DFT results

Compound	Symmetry	Functional	Remark	N(E) within ~0.4 eV of E_F [states/eV per atom]
CePd2Al3	P6/mmm, #191	PBEsol	doubtful	1.690